First-principles data

With r2SCAN, we obtain for an O atom (bonded to 1 In, 2 Ga and 1 Zn; 2.80 Å from the defect) at an O vacancy (charge 0; the missing O was bonded to 1 In and 2 Zn; nearest metals In at 1.7 Å, Zn at 1.7 Å, Zn at 2.9 Å, Ga at 3.1 Å and Ga at 3.3 Å) in reduced-density amorphous InGaZnO4 (ρ = 5.24 g cm⁻³) (remark: not checked against measurements; a learned potential made the glass; with the core hole its sign may differ) an O 1s XPS binding energy shift (initial-state approximation) referenced to the mean of all O sites in the defect-free film of 0.99 eV and an initial-state O 1s core-level binding energy shift relative to the same atom in the defect-free structure of 0.12 eV.